rev-vdW-DF2 run on Cd2Bi2Se5 (space group P-3m1) finished: G_Hill = 23.11 GPa, Young's modulus (Voigt–Reuss–Hill average) = 58.79 GPa, elastic modulus C11 = 86.22 GPa, elastic modulus C12 = 32.10 GPa, elastic modulus C13 = 27.78 GPa
PBE+U run on Ni1 O4 Sm1 Sr1 (space group Cmcm) finished: formation enthalpy = -2.63 eV atom⁻¹
GFN1-xTB (tight binding) run on Al3 Ga3 N1 P5 (space group Cm), uniaxially strained by +3% along [010] finished: cell volume per atom = 20.7 Å³/atom
PW91 run on N8 V1 W7 (space group P3m1) finished: average DOS within approximately ±0.4 eV of the Fermi level = 0.423 states/eV per atom
PET-MAD-S 1.6+D3(BJ) (machine-learned potential) run on Tl2CsScF6 (space group I4/m) finished: formation enthalpy = -3.11 eV atom⁻¹
optB86b-vdW run on Ga8 S1 Se7 (space group P3m1) (remark: doubtful: it includes the strain energy of another functional's geometry) finished: formation enthalpy = -0.58 eV atom⁻¹
PET-OMAD-S (machine-learned potential) run on Ag1 B2 Na1 Se4 (space group I422), external pressure of 4 GPa finished: cell volume per atom = 16.9 Å³/atom
DFT (PBEsol) run on Fe1 H6 Mg1 Sr1 (space group F4̄3m), lattice fixed to that of BaMgFeH₆ (remark: doubtful; without LO-TO splitting) finished: highest phonon wavenumber at q = 0 (without LO–TO splitting) = 1705 1/cm
PBE+D4 run on KBiO2 (space group R-3m) finished: direction-averaged hole mass mh (harmonic mean) = 2.489 mₑ, G_Hill = 39.16 GPa, Young's modulus (Voigt–Reuss–Hill average) = 99.16 GPa, elastic modulus C11 = 139.4 GPa, elastic modulus C12 = 47.53 GPa
PET-MAD-S 1.6 (machine-learned potential) run on Nb1 P2 Ta1 (space group Imm2), uniaxially strained by +0.75% along [010] finished: E_strained − E_unstrained = 0.662 meV atom⁻¹, tension-positive uniaxial stress = 1.761 GPa
MACE-MPA-0 (machine-learned potential) run on As1 In4 P2 Sb1 (space group Cm) finished: bulk modulus K = 54 GPa
PET-OMat-S (machine-learned potential) run on RuPd2Pt3Si3 (space group Amm2) finished: formation enthalpy = -0.61 eV atom⁻¹